Q: What does rev-vdW-DF2 give for Rh substituting for Co (11-fold site) in CaCo6As4 (P-6m2) (1 in 18)?
A: The density of states within about 0.4 eV of the Fermi level is 0.704 states/eV per atom.